C20H10N4O2 (space group P-1)
functional: r2SCAN+D3(BJ)
maximum distance from H to its first-shell neighbors: 1.084 Å